First-principles data

Crystal & Symmetry & Case & Theory & Remark & Result \\
\hline
aqueous complexation reaction Mn(HO2)(H2O)5⁺ + HO2⁻ = Mn(HO2)2(H2O)4⁰ + H2O & - & ligand, in any protonation state: peroxide & r2SCAN-D4/SMD//B3LYP-D4 with 12 explicit outer waters & the same calculation in ωB97M-V/SMD missed its lab check; the method's mean absolute error on like measurements is 1.9 log units & log10 of the binding constant at 25 °C -0.1 \\
bare TiN(100) & - & reaction Ru(PhEt)(Et-chd) → Ru(PhEt)* + Et-chd* (Ru(PhEt)(Et-chd) = (1-ethyl-1,4-cyclohexadiene)(ethylbenzene)ruthenium), 1.16 nm² cell, gas at 10 Pa & transition-state theory on rev-vdW-DF2//r2SCAN+rVV10 & this method missed its lab check on sticking probabilities; a by-product's leaving isn't counted; a lower path may exist; a lower, reacted state exists; crowded by its periodic images; other bonds change too; the saddle may be that of another motion & log10 of the net rate per site in s⁻¹, ignoring competing reactions (150 °C) -6.5; log10 of the net rate per site in s⁻¹, ignoring competing reactions (250 °C) -5.5; log10 of the net rate per site in s⁻¹, ignoring competing reactions (350 °C) -4.8; log10 of the net rate per site in s⁻¹, ignoring competing reactions (450 °C) -4.3 \\
an isolated pair of neutral Ne atoms & - & lowest electronic state found, classical scattering by the repulsive part of the potential, by centre-of-mass energy & scalar-relativistic PBE0 & the same calculation in r2SCAN missed its lab check on noble gases' repulsion below 80 eV & momentum-transfer cross section (at 100 eV) 2.03 Å²; momentum-transfer cross section (at 300 eV) 0.952 Å²; momentum-transfer cross section (at 1000 eV) 0.411 Å²; momentum-transfer cross section (at 3000 eV) 0.158 Å² \\
amorphous indium-gallium oxide (1:1 In:Ga) & - & O atom (neighbours Ga at 1.87 Å (which has 5 O), In at 2.09 Å (6 O), In at 2.19 Å (4 O), In at 2.40 Å (6 O); 3.58 Å from the defect) at an O vacancy (charge +1; the missing O was bonded to 2 In and 1 Ga; nearest metals In at 2.0 Å, Ga at 3.1 Å, In at 3.1 Å, Ga at 3.2 Å and Ga at 3.2 Å) & LAK on r2SCAN geometries & a learned potential made the glass; this form is never the stable one in HSE06 & net s spin on the atom (in its PAW sphere) 0.008 electrons; net p spin on the atom (in its PAW sphere) 0.064 electrons \\
amorphous In-Ga-Zn oxide (In:Ga:Zn = 1:1:4) & - & Zn atom (bonded to 4 O; 3.12 Å from the defect) at an O vacancy (charge 0; the missing O was bonded to 1 In, 1 Ga and 1 Zn; nearest metals In at 1.1 Å, Zn at 1.8 Å, Ga at 2.9 Å, Zn at 3.1 Å and Zn at 3.3 Å) & r²SCAN & such values missed their lab check; a learned potential made the glass & quadrupole coupling C_Q of ⁶⁷Zn -12.8 MHz; field-gradient asymmetry η 0.73 \\
loss of one H atom from adsorbed CH3C(O)CC(CH3)O to the Ir(211) surface, leaving CH3C(O)CC(CH2)O* and H* & - & - & r2SCAN+rVV10//rev-vdW-DF2 & the same calculation in rev-vdW-DF2 missed its lab check; the barrier may be too low, as DFT didn't follow the whole path & activation barrier from the adsorbed reactant 0.89 eV \\
RuSi & Pm-3m & randomly distributed Ru vacancies, 6.1 per 100 lattice sites, or 12% of the Ru sites & r2SCAN on PBEsol geometries & - & density of states at the Fermi level 0.21 states/(eV atom) \\
clean Cu(111) surface versus an a-Ta2O5 surface with 4.7 OH groups per nm² & - & initial uptake of HfCl4 after the inhibitor 3-hexyne (100 Pa; a full layer wherever it stays), precursor at 10 Pa & transition-state theory on rev-vdW-DF2//r2SCAN+rVV10 (no better than guessing on published processes) & this method missed its lab check on sticking probabilities; first steps on ideal surfaces, not a film's selectivity; one patch of a glass that a learned potential made; the limits are for a further step that takes 1 s or no time; the slab has a lower form; this approach missed its lab check on selectivity; uptake on Cu(111) is rough; uptake on Ta2O5 may be too high & lower limit of log10 of the uptake rate on Cu(111) over that on Ta2O5 (150 °C) -8.8; lower limit of log10 of the uptake rate on Cu(111) over that on Ta2O5 (250 °C) -13.7; lower limit of log10 of the uptake rate on Cu(111) over that on Ta2O5 (350 °C) -11.1; upper limit of log10 of the uptake rate on Cu(111) over that on Ta2O5 (150 °C) 0.0; upper limit of log10 of the uptake rate on Cu(111) over that on Ta2O5 (250 °C) -2.5; upper limit of log10 of the uptake rate on Cu(111) over that on Ta2O5 (350 °C) -0.1 \\
AlSb & F-43m & In_{Al} center, neutral, 1e20 defects/cm³ & HSE06 (partly with r2SCAN force constants) + T-matrix and Boltzmann transport & the same calculation in r2SCAN missed its lab check & reduction of the lattice thermal conductivity at 300 K 50 %; added thermal resistivity at 300 K 15 m K/kW \\
InAs (F-43m) with Mg on 3.7% of the In sites (6.6×10²⁰ cm⁻³) & - & periodic array of neutral dopants, at the undoped r2SCAN+rVV10 lattice, no spin-orbit coupling & TASK on r2SCAN geometries & the same calculation in HSE06 missed its lab check & calculated change in the band gap on doping (between the host-like band edges) 0.087 eV \\
clean Cu(111) surface & - & diethyl sulfide adsorbed, 0.88 nm² cell, gas at 10 Pa & transition-state theory on optB88-vdW//r2SCAN+rVV10 & not checked against measurements & log10 of the equilibrium fractional coverage by the intact molecule, ignoring reactions (250 °C) -3.6 \\
alpha-quartz SiO2 & - & C_{O}–Sn_{Si}, charge -1, spin 1/2, about C1 symmetry, nucleus: Si with 3 O at 1.62 to 1.65 Å and 1 C at 1.78 Å, 1.78 Å from the atom with the most spin & r2SCAN on HSE06 geometries & the isotropic part lacks core polarization & isotropic ²⁹Si hyperfine coupling a 41.5 MHz; axial ²⁹Si hyperfine coupling b (A∥ = a + 2b) -2.69 MHz \\